1. YVFe4 (F-43m): DFT-r2SCAN bulk elastic modulus 117 GPa
2. BaCaPd2 (R-3m): DFT-r2SCAN unscreened plasma frequency 2.21 eV, root-mean-square Fermi velocity 4.91 ×10⁵ m/s, λ × ρ0 52.0 ×10⁻¹⁶ Ω m², smallest intraband plasma frequency 2.10 eV, highest plasma frequency ωp in any direction 2.42 eV, ρλ along the most favorable axis 42.1 ×10⁻¹⁶ Ω m²